[r²SCAN+rVV10] delafossite PtCoO₂(011̄2)/cubic BP(111)B: d_min (film–substrate) = 1.44 Å, interfacial dipole shift = -0.158 eV